Calculated properties

At the DFT (LDA) level, SnBa₄SiS₈ [Pm] (remark: doubtful: it includes the strain energy of another functional's geometry) shows an energy relative to the composition-weighted average of Ba₂SiS₄ and Ba₂SnS₄ in their P21/m forms of 8.027 meV per atom.